Compound  Symmetry  System  Theory  Remark  Result
Sc2InAlN4  No. 65  -  DFT-LDA  -  directional harmonic mean hole mass ⟨1/m_h*⟩⁻¹ 0.297 m_0
BaSr2Sn3O9  No. 164  -  GGA-PBE  doubtful: the gap is so narrow that the bands may be inverted  directional harmonic mean hole mass ⟨1/m_h*⟩⁻¹ 1.049 m_0
CdZnSSe  P3m1  -  r2SCAN meta-GGA  -  directional harmonic mean hole mass ⟨1/m_h*⟩⁻¹ 0.393 m_0
Ga2S2Te  No. 109  -  r2SCAN+rVV10  doubtful  directional harmonic mean hole mass ⟨1/m_h*⟩⁻¹ 0.547 m_0
Cu2ScGaO4  No. 164  -  AM05+U  -  directional harmonic mean hole mass ⟨1/m_h*⟩⁻¹ 3.024 m_0; shear modulus (VRH average) 47.67 GPa; Hill Young's modulus E_H 129.1 GPa; single-crystal elastic constant C11 211.8 GPa; single-crystal elastic constant C12 78.21 GPa
ZrTiO4  No. 115  P = 5 GPa  r2SCAN meta-GGA  doubtful  directional harmonic mean hole mass ⟨1/m_h*⟩⁻¹ 1.205 m_0
K2NiF4-type Sr2ZrO4  -  -  DFT-LDA  -  directional harmonic mean hole mass ⟨1/m_h*⟩⁻¹ 1.436 m_0
GeSi11  No. 8  -  GLLB-SC  -  directional harmonic mean hole mass ⟨1/m_h*⟩⁻¹ 0.269 m_0